Calculated properties

crystal, case, theory, remark, result
HfO₂/SiO₂/Si₀.₇₅Ge₀.₂₅(001) (channel strained to Si), O atom (bonded to 2 Si at 1.65 to 1.66 Å with an angle of 144°; 5.8 Å from the defect's centre; 0.1 Å into the Si0.75Ge0.25 from the Si0.75Ge0.25/SiO2 interface at the channel's upper face) at interstitial H (charge 0; spin moment 1 μB; 1.4 Å into the amorphous SiO2 from the Si0.75Ge0.25/SiO2 interface at the channel's upper face) in a stack, HSE06 ΔSCF, atoms' shifts narrowly missed their lab check; one small model of the interface; the alloy is an ordered stand-in; the mean of any spin-split line; includes this model's interface dipole, O 1s core-electron binding energy (CEBE) minus its mean inside the amorphous SiO₂ on the channel's top face without the defect -1.02 eV
bilayer of a-Al₂O₃ on top of a-InGa₃Zn₂O₈, O atom (bonded to 3 Al at 1.77 to 1.85 Å; 3.2 Å from the defect's centre; 3.5 Å into the amorphous Al2O3 from the interface) at an O vacancy (charge +2; 1.2 Å into the amorphous Al2O3 from the interface) in a stack, r²SCAN ΔSCF on HSE06 geometries, atoms' shifts narrowly missed their lab check; one small model of the interface; includes a wider rearrangement of the stack; atoms move off their sites, change in the same atom's O 1s binding energy on introducing the defect 1.11 eV
bilayer of a-HfO₂ on top of a-Al₂O₃, O atom (bonded to 3 Al at 1.77 to 1.83 Å; 2.4 Å from the defect's centre; 3.8 Å into the amorphous Al2O3 from the interface) at an O vacancy (charge +2; 3.1 Å into the amorphous Al2O3 from the interface) in a stack, HSE06 ΔSCF, atoms' shifts narrowly missed their lab check; one small model of the interface; atoms move off their sites; the defect has rebonded away from its first site, change in the same atom's O 1s binding energy on introducing the defect 1.17 eV
SiO2 on 4H-SiC(11-20), O atom (bonded to 3 Si at 1.81 to 1.84 Å; 0.4 Å from the defect's centre; 2.6 Å into the 4H-SiC from the interface) at a C vacancy (charge 0; 2.2 Å into the 4H-SiC from the interface) in a stack, PBEsol ΔSCF on HSE06 geometries, atoms' shifts narrowly missed their lab check; one small model of the interface; atoms move off their sites, change in the same atom's O 1s binding energy on introducing the defect 1.31 eV; O 1s initial-state shift referenced to the same atom without the defect 2.06 eV; final-state contribution to the O 1s core-level shift relative to the same atom without the defect -0.75 eV
"Ru(0001), with a quarter layer of O in hcp hollows (2×2)", "O atom (bonded to N) of intact adsorbed Co(CO)3(NO), coverage 0.99 per nm²", PBEsol ΔSCF on r²SCAN+rVV10 geometries, not checked against measurements, O 1s binding energy shift relative to O bonded to N in gas-phase Co(CO)₃(NO) (work function of the adsorbate-free surface added) -2.37 eV
"hydroxylated α-cristobalite SiO₂(101) (single silanols, 4.9 OH/nm²)", "O atom (in C7H17HfN2O2; bonded to C and Hf; one of 2 alike) of the adsorbed product of the step O-Hf(NEtMe)3* + HCOOH → O-Hf(NEtMe)2(O2CH)* + HNEtMe (earlier: Hf(NEtMe)4 binds at O-H and loses NEtMe as HNEtMe), θ = 0.61 nm⁻²", HSE06 ΔSCF on r²SCAN+rVV10 geometries, "not checked against measurements; the product may have lower forms; less sure, as electrons probably drifted into a level that the hole pulls down", O 1s core-level shift (CLS) from the line of O bound to C in gas-phase HCOOH -0.35 eV
amorphous HfO2 on amorphous InGa3Zn2O8, O atom (bonded to 1 Zn at 1.98 Å and 2 Hf at 1.98 to 2.08 Å; 2.8 Å from the defect's centre; 1.0 Å into the amorphous HfO2 from the interface) at an O vacancy with added 2 F (charge 0; 1.4 Å into the amorphous InGa3Zn2O8 from the interface) in a stack, PBEsol ΔSCF on HSE06 geometries, atoms' shifts narrowly missed their lab check; one small model of the interface; includes a wider rearrangement of the stack, "ΔBE(O 1s) vs. the interior mean of defect-free amorphous HfO₂ -0.01 eV; ΔE_init(O 1s) relative to the mean binding energy inside defect-free a-HfO₂ -0.03 eV; final-state term in ΔE_B(O 1s), taking the interior mean of the defect-free amorphous HfO₂ as zero 0.02 eV"
In₂O₃ (amorphous), "O atom (neighbours In at 2.09 Å (which has 6 O), In at 2.09 Å (6 O), In at 2.11 Å (5 O); 3.87 Å from the defect) at an O vacancy holding one H (charge -1; as H on metal; the missing O was bonded to 3 In; nearest metals In at 1.7 Å, In at 1.9 Å, In at 2.2 Å, In at 3.3 Å and In at 3.7 Å)", LAK ΔSCF on r²SCAN geometries, "not checked against measurements; a learned potential made the glass; the structure isn't a minimum in HSE06; it may ionize in a larger cell; metals trap two of the electrons, and in HSE06 such forms are almost never as stable as charge +1; without the cell's charged background, about 0.2 eV higher per unit of positive charge", "E_B(O 1s) − ⟨E_B(O 1s, defect-free film)⟩ -0.55 eV"
hydroxylated (-111) face of monoclinic-phase ZrO₂ bearing 4.5 bridging OH groups per square nanometer, "O atom (in C12H10Co2O6; bonded to C, and to Zr of the surface) of reacted dicobalt hexacarbonyl tert-butylacetylene (rearranged), θ = 0.75 nm⁻²", PBEsol ΔSCF on r²SCAN+rVV10 geometries, not checked against measurements; other products may be lower, core-level O 1s binding-energy shift (relative to O bonded to C in gaseous CCTBA) -3.09 eV
a-In–Ga–Zn–O with cation ratio In:Ga:Zn = 2:3:1, "O atom (neighbours Ga at 1.87 Å (which has 4 O), Zn at 2.03 Å (4 O), In at 2.19 Å (4 O); 2.61 Å from the defect) at interstitial H (charge -1; as H on metal; nearest metals Ga at 1.6 Å, In at 1.9 Å, Ga at 2.9 Å, In at 3.3 Å and Ga at 3.4 Å)", LAK ΔSCF on r²SCAN geometries, "not checked against measurements; a learned potential made the glass; usually not the lowest form at this charge; includes a lasting rearrangement of the glass; without the cell's charged background, about 0.2 eV higher per unit of positive charge", "E_B(O 1s) − ⟨E_B(O 1s, defect-free film)⟩ -0.43 eV"
bare W(110), "O atom (bonded to C, and to 2 W of the surface; one of 2 alike) of intact adsorbed CoCp(CO)2, coverage 0.88 per nm²", RPBE ΔSCF on r²SCAN+rVV10 geometries, "not checked against measurements; at best metastable, as a reacted form is lower", "ΔE_B(O 1s) + Φ(adsorbate-free surface), relative to gaseous (C5H5)Co(CO)2, O bonded to C -2.85 eV"
amorphous oxide of In and Zn in the atomic ratio 2:1, "O atom (neighbours In at 2.05 Å (which has 5 O), Zn at 2.05 Å (4 O), In at 2.08 Å (5 O); 2.72 Å from the defect) at an O vacancy with one H 3.7 Å away (charge -1; as H on metal; the missing O was bonded to 1 In and 2 Zn; the metals nearest to the vacant site are Zn at 1.7 Å, In at 1.8 Å, Zn at 1.8 Å, Zn at 3.0 Å and In at 3.4 Å)", r²SCAN ΔSCF, "not checked against measurements; a learned potential made the glass; it may ionize in a larger cell; metals trap two of the electrons, and in HSE06 such forms are almost never as stable as charge +1; without the cell's charged background, about 0.2 eV higher per unit of positive charge", "E_B(O 1s) − ⟨E_B(O 1s, defect-free film)⟩ -0.29 eV"